According to DFT (LDA), Nb4H3Se2S6 (P63/mmc) has a magnetic moment per atom of 0.00 μB per atom.
According to r2SCANh, h-YInO3 has a magnetic moment per atom of 0.00 μB per atom.
At the r2SCAN+rVV10 level, La5ZnTe4 (I4/m) shows a magnetic moment per atom of 0.00 μB per atom.
At the DFT-r2SCAN level, HfSnO4 (P2/c) shows a magnetic moment per atom of 0.00 μB per atom.
At the r2SCAN+rVV10 level, CuInSiTe4 (I-4) shows a magnetic moment per atom of 0.00 μB per atom.
At the DFT-r2SCAN level, MnRhZn6 (Fm-3m) shows a magnetic moment per atom of 0.00 μB per atom.
At the DFT-r2SCAN level, CoRu (Pmma) shows a magnetic moment per atom of 0.00 μB per atom.
At the DFT-r2SCAN level, LiGe2N3 (Cmc21) shows a magnetic moment per atom of 0.00 μB per atom.
According to DFT-r2SCAN, CuMgVO4 (Cmcm) has a magnetic moment per atom of 0.00 μB per atom.
At the r2SCAN+rVV10 level, TbS2 (P21/c) (remark: 4f moments left out) shows a magnetic moment per atom of 0.00 μB per atom.
According to DFT-HSE06, Ga2Al4O9 (P-3c1) has a magnetic moment per atom of 0.00 μB per atom.
At the DFT-r2SCAN level, ScPdP (Pnma) shows a magnetic moment per atom of 0.00 μB per atom.
According to DFT-r2SCAN, ZrNbP (Pnma) has a magnetic moment per atom of 0.00 μB per atom.
According to DFT-HSE06, Ag2CdGeTe4 (Pc) has a magnetic moment per atom of 0.00 μB per atom.
According to DFT-r2SCAN, NdNiRuGe2 (P4/nmm) (remark: 4f moments left out) has a magnetic moment per atom of 0.00 μB per atom.
According to DFT-r2SCAN, Sc2Cu5Ga3 (R-3m) has a magnetic moment per atom of 0.00 μB per atom.